Compound & System & Theory & Remark & Quadrupole coupling eQVzz/h of ¹⁴N [MHz] & Net spin on the atom (in its Voronoi cell) [electrons] \\
\hline
w-AlN & nickel dopant on an aluminum site (Ni$_{\mathrm{Al}}$), charge +1, spin 1, about C3v symmetry, nucleus: N with 1 Ni at 1.89 Å and 3 Al at 1.90 to 1.94 Å, 1.89 Å from the atom with the most spin, mean of 3 alike & r²SCAN on HSE06 geometries & may be spin-contaminated & 1.79 & 0.214 \\